Calculated properties

sodium neptunium oxide NaNpO₃ (Cc) by r2SCAN+U -> saturation magnetisation μ_0M_s 0.32 T